| Crystal | Symmetry | Case | Method | net spin moment [μ_B/atom] |
|---|---|---|---|---|
| V₄Rh₅ intermetallic | #139 | (1 1 0) facet, 11.3 Å thin film | LDA | 0.34 |
| Pt₂Ni₃ intermetallic | #139 | (1 1 0) facet, 5.7 Å thin film | r²SCAN | 0.69 |
| tetragonal Heusler FeRh₂Sn(1 0 0) | - | 8.2 Å thin film | HSE03 | 1.11 |
| HfCo₂Ga₅ intermetallic | #139 | (1 0 0) facet, 3.9 Å thin film | r²SCAN | 0.34 |
| Ta₃Pt₄ intermetallic | - | thin film exposing the (110) face, about 7 Å thick, with molybdenum in place of the outermost tantalum | GGA-PBEsol | 0.06 |
| Fe₄Rh₅Zn intermetallic | #123 | (1 1 0) facet, 6.3 Å thin film | HSE | 1.85 |
| HfZr₂Cr₂N₅ (hafnium zirconium chromium nitride) | #12 | (0 0 1) facet, 9.8 Å thin film | GGA-PBEsol | 0.50 |
| Mn₂Fe₂PdPt₅Ni₆ | #42 | - | SOGGA11 | 1.15 |